Simulation summary

crystal & symmetry & case & experimental value & functional & result \\
\hline
La4Ni3Pb4 & R3 & Sr substituting for La (7-fold site), 1 in 12 & - & r²SCAN+SOC & N(E) within ~0.4 eV of EF 0.662 states/eV per atom \\
rock-salt ZnO & Fm-3m & selenium atom occupying an oxygen lattice site (SeO), 1 in 27 & undoped ZnO (hexagonal): band gap 3.3 eV (298 K, direct, approximate) & HSE06 hybrid DFT & calculated largest gap near EF 2.083 eV; calculated energy gap between occupied and unoccupied states 2.083 eV \\
Rh3VLa2As4 & P-4m2 & neutral missing lanthanum atom (Va(La)), 30-atom cell, from the pure elements & - & MACE-MPA-0 (machine-learned potential) & defect formation enthalpy ΔHf 4.04 eV \\
HfLa2CaO6 & P21/c & silver atom occupying a calcium lattice site (AgCa), 1 in 4 & - & HSE06 hybrid DFT & calculated largest gap near EF 3.361 eV; calculated energy gap between occupied and unoccupied states 1.561 eV; net spin magnetisation per cell 1 μ_B; maximum site-projected spin moment 0.511 μ_B \\